Computed values

[Stillinger-Weber (force field)] Hg4Zn2Se3Te2S in Cm, No. 8: speed of sound (shear waves, polycrystal) = 1.601 km s⁻¹, ΘD (elastic) = 177.9 K
[HSE06] Y6PdIn2 in P-62m, No. 189, substitutional lutetium on the yttrium site (Lu_Y) (14-fold site), 1 in 18: energy of substitution = 0.0 eV
[PBEsol] ScHfIrCo in F-43m (remark: doubtful: the run may have ended in a false, metastable or unconverged electronic or spin state): maximum spin magnetic moment on a single atom = 0.000 Bohr magnetons
[PBEsol] Mg15Mn in P-6m2, No. 187: lattice parameter a = 6.299 Å, c-axis lattice parameter = 10.09 Å
[PBEsol] Au12AgZn3 in P4/mmm, No. 123, neutral zinc on the gold site (Zn_Au) (site 5 of 5), 32-atom cell: DOS near EF (about ±0.4 eV) = 0.302 states/eV per atom
[HSE06] BaCuAs in P63/mmc, neutral As-on-Cu antisite, 24-atom cell, from the pure elements (remark: doubtful: it includes the strain energy of another functional's geometry): E_f = 0.4 eV
[PBEsol] Mg2Pd9In in P4/mmm, No. 123, neutral magnesium vacancy defect (v_Mg), 24-atom cell: DOS near EF (about ±0.4 eV) = 0.885 states/eV per atom
[PBEsol] Rb2AgBiCl6 in I4/m, No. 87: calculated largest energy gap near the Fermi level = 1.929 eV, calculated highest occupied to lowest unoccupied eigenvalue gap = 1.929 eV
[r2SCAN+SOC] V3InC2 in P63/mmc, No. 194, neutral indium on the vanadium site (In_V) (3-fold site), 48-atom cell: DOS near EF (about ±0.4 eV) = 0.577 states/eV per atom
[r2SCAN+D3(BJ)-ATM+SOC] HfTi2N2 in Immm, No. 71, (1 0 0) facet, 7.7 Å film: vacuum work function = 3.3 eV
[r2SCAN] CrB-type ZrSi, substitutional bismuth on the silicon site (Bi_Si), 1 in 12: lattice parameter a = 3.812 Å, lattice parameter b = 10.03 Å, c-axis lattice parameter = 3.813 Å, mean dopant–neighbour distance over the 9 closest atoms = 2.875 Å, ΔV_atom/V_atom = 3.448 %
[r2SCAN+D3(BJ)] α-La2W2O9: E_form = -3.1 eV per atom [measured: formation enthalpy -3707 kJ/mol]